Calculated properties

triclinic TiPtSeSTe2 (P1); TM; D(E) averaged from about 0.4 eV below to about 0.4 eV above EF 0.263 states/eV per atom